DFT results

HSE06 predicts that C15H11ClN4 [P-1] has a calculated lowest direct bandgap of 2.84 eV and a calculated E_gap with SO coupling of 2.82 eV.
HSE06 predicts that Rb₃SrCd₂Br₉ (rubidium strontium cadmium bromide) [P3̄m1, #164] has a calculated lowest direct bandgap of 3.43 eV, a calculated E_gap with SO coupling of 3.28 eV and a calculated smallest same-k valence-to-conduction gap with SOC of 3.28 eV.
HSE06 predicts that SrOs₂F₁₁ (strontium osmium fluoride) [I4/mcm, #140] has a calculated lowest direct bandgap of 0.64 eV.
HSE06 gives Na₃CuH₄ (sodium copper hydride) [Pmn2₁, #31] a calculated lowest direct bandgap of 3.22 eV and a calculated E_gap with SO coupling of 3.21 eV.
HSE06 gives Li₂PbNpCl₈ (lithium lead neptunium chloride) [P1̄, #2] a calculated lowest direct bandgap of 2.93 eV.
HSE06 gives NH₅GaBP₂O₉ [P2₁/c, #14] a calculated lowest direct bandgap of 6.93 eV and a calculated E_gap with SO coupling of 6.93 eV.
HSE06 gives Sr₂MgPtO₆ (strontium magnesium platinum oxide) [R3̄, #148] a calculated lowest direct bandgap of 0.71 eV.
HSE06 gives CsCdAsO4 [P21/m] a calculated lowest direct bandgap of 4.43 eV and a calculated E_gap with SO coupling of 4.38 eV.
r2SCAN+rVV10 gives B₄O₅F₂ [C2/m, #12] a calculated lowest direct bandgap of 6.03 eV.
HSE06 predicts that Mn₂TeO₆ [P4₂/mnm, #136] has a calculated lowest direct bandgap of 2.51 eV and a calculated E_gap with SO coupling of 2.50 eV.
r2SCAN+U gives CeBr₂Cl [P2₁/m, #11] a calculated lowest direct bandgap of 1.96 eV.
HSE06 gives MnBaH₂Cl₈ [C2/m, #12] a calculated lowest direct bandgap of 2.07 eV.
HSE06 predicts that CaFe₂O₇B₂ [R32, #155] has a calculated lowest direct bandgap of 4.50 eV.
HSE06 predicts that YSiS3 [P21/c] has a calculated lowest direct bandgap of 3.31 eV and a calculated E_gap with SO coupling of 3.05 eV.
r2SCAN+rVV10 predicts that C20H32O2Si4 [P-1] has a calculated lowest direct bandgap of 4.18 eV.
HSE06 gives C12H16Cl2N2O [P-1] a calculated lowest direct bandgap of 3.36 eV and a calculated E_gap with SO coupling of 3.35 eV.
HSE06 gives RbLiPu₂Br₈ (rubidium lithium plutonium bromide) [P2/m, #10] a calculated lowest direct bandgap of 3.06 eV.
HSE06 gives KCuMoCl6 [C2/c] a calculated lowest direct bandgap of 1.62 eV.
HSE06 predicts that CoP [Cmc21] has a calculated lowest direct bandgap of 0.56 eV, a calculated E_gap with SO coupling of 0.44 eV and a calculated smallest same-k valence-to-conduction gap with SOC of 0.55 eV.
HSE06 predicts that NaZnUN₃ (sodium zinc uranium nitride) [P2₁/m, #11] has a calculated lowest direct bandgap of 2.35 eV, a calculated E_gap with SO coupling of 2.16 eV and a calculated smallest same-k valence-to-conduction gap with SOC of 2.21 eV.
HSE06 predicts that C₁₆H₁₆HgN₂O₈S₂ [P1̄, #2] has a calculated lowest direct bandgap of 3.76 eV, a calculated E_gap with SO coupling of 3.69 eV and a calculated smallest same-k valence-to-conduction gap with SOC of 3.75 eV.
HSE06 predicts that Ba₂Ti₃O₈ (barium titanium oxide) [C2/m, #12] has a calculated lowest direct bandgap of 4.36 eV and a calculated E_gap with SO coupling of 4.32 eV.
HSE06 predicts that LiCa₂PuS₄ (lithium calcium plutonium sulfide) [P2/m, #10] has a calculated lowest direct bandgap of 1.61 eV.
HSE06 predicts that Ca₃NpPu₂N₆ (calcium neptunium plutonium nitride) [C2/m, #12] has a calculated lowest direct bandgap of 0.97 eV.